Simulation summary

| Compound | System | Method | Remark | Distance from W to its nearest bonded O neighbour [Å] | Largest bonded W–O distance [Å] | Shortest W–W bond length [Å] | Upper end of the W–W bond-length range [Å] | r(W_surf–N_ads) [Å] |
|---|---|---|---|---|---|---|---|---|
| W(110), with half a layer of O in threefold hollows (2×1) | surface W atom (bonded to 2 O and 10 W, and to N of the adsorbate; 1.1 Å below the adsorbate-free surface's top heavy atom) beside the adsorbed product of the step SiMe3(NMe2) → SiMe3* + NMe2*, coverage 0.88 per nm² | r2SCAN+rVV10 | the product may have lower forms | 2.05 | 2.12 | 2.62 | 3.23 | 2.23 |